Computed values

CH3N(CH2)CH3(ads) on Cu(111) by rev-vdW-DF2 -> smallest bond length between C of the adsorbate and Cu of the surface 2.18 Å, length of the longest C-N bond within the adsorbed species 1.44 Å